Computed values

Task: estimate the MACE-MPA-0 (machine-learned potential) result for CoInNi (P3m1).
Answer: compression modulus 112 GPa

Q: What does LDA give for θ-dinickel silicide?
A: The average DOS within approximately ±0.2 eV of the Fermi level is 0.535 states/eV per atom.

Task: estimate the PET-OMat-S (machine-learned potential) result for Co2Pd (P-3m1) (+0.75% uniaxial strain along [0001]).
Answer: volume 13 Å3/atom

Q: What does PBE give for ScTaBO (P-6m2) (remark: doubtful: it includes the strain energy of another functional's geometry)?
A: The ΔH$_{f}$ is -1.2 eV per atom.